DFT results

PBEsol gives Mg2GeSiN4 [Pc] a directionally averaged hole effective mass (harmonic mean) of 1.528 m₀.
TASK predicts that K<sub>2</sub>CuSb [Cmcm, no. 63] (+1% biaxial strain in the (001) plane) has a directionally averaged hole effective mass (harmonic mean) of 1.964 m₀.
MS2 predicts that beta-quartz germanium(IV) oxide [P6<sub>2</sub>22, no. 180] (at 4 GPa) (remark: doubtful) has a directionally averaged hole effective mass (harmonic mean) of 3.720 m₀.
optB88-vdW predicts that NaNbO<sub>2</sub>S [P4/mmm, no. 123] (at 10 GPa) (remark: doubtful) has a directionally averaged hole effective mass (harmonic mean) of 0.215 m₀.
LDA predicts that cubic perovskite calcium zirconium trioxide (remark: doubtful) has a directionally averaged hole effective mass (harmonic mean) of 1.226 m₀.
RPBE predicts that BaSrHf2O6 [P4/mmm] (+0.8% biaxial strain in the (110) plane) (remark: doubtful) has a directionally averaged hole effective mass (harmonic mean) of 1.367 m₀.
LDA predicts that α-Sr3P2O8 [R-3m] has a directionally averaged hole effective mass (harmonic mean) of 1.824 m₀.
PBE predicts that YInGaN<sub>3</sub> [C2/m, no. 12] (remark: doubtful) has a directionally averaged hole effective mass (harmonic mean) of 0.668 m₀.
optB86b-vdW predicts that SnF<sub>2</sub>Br<sub>2</sub> [Cmmm, no. 65] (remark: doubtful) has a directionally averaged hole effective mass (harmonic mean) of 3.404 m₀.
WC predicts that CaPbF4 [R-3m] has a directionally averaged hole effective mass (harmonic mean) of 4.636 m₀, a G<sub>H</sub> of 27.58 GPa, an E<sub>VRH</sub> of 74.77 GPa, a C<sub>11</sub> of 114.9 GPa and a C<sub>12</sub> of 66.85 GPa.
PBE+U predicts that Pb2ZrTiO6 [Amm2] (-2.25% biaxial strain in the (001) plane) (remark: doubtful) has a directionally averaged hole effective mass (harmonic mean) of 0.638 m₀.
PBE predicts that Y3InGaN5 [R3m] has a directionally averaged hole effective mass (harmonic mean) of 0.655 m₀.